First-principles data

crystal & case & functional & remark & switching barrier [meV per formula unit] \\
\hline
wurtzite Al$_{0.67}$Sc$_{0.33}$N alloyed with Ga at 16.7% of the cation sites & (0001)-oriented film at 0% biaxial strain, single Al$_{24}$Sc$_{16}$Ga$_{8}$N$_{48}$ special quasirandom structure, lowest unconstrained polarization-switching path found for 48 formula units & r2SCAN & not checked against measurements & 70.1 \\